| formula | method | remark | ΔE_seg (reference: same defect in bulk WSi2, negative = segregation favored) [eV] |
|---|---|---|---|
| diffusion of the Si vacancy along the (211) twin boundary in C11b WSi2 | RPBE | not checked against measurements | -0.86 |